Simulation summary

[PBE+D3(BJ)] Mo₃S₅Se (Cm), chlorine substituting for sulfur (site 3 of 5), 20% Cl substitution: lattice constant a = 12.44 Å, lattice constant b = 3.187 Å, lattice constant c = 9.492 Å, mean distance from the doped site to its 3 nearest neighbours = 2.538 Å, change in volume per atom = 1.452 %
[DFT-HSE06] GeSe2 (I-42d), (110) surface, 8.5 Å film: electron affinity = 4.39 eV
[PET-OMat-S (machine-learned potential)] InGaAlAs₃ (indium gallium aluminum arsenide) (Imm2): shear modulus (Hill average) = 32.70 GPa, Young's modulus (Hill average) = 82.46 GPa
[PET-OMAD-S+D3(BJ) (machine-learned potential)] In3Se2S (Cm) (remark: without LO-TO splitting): top optical phonon = 299 cm-1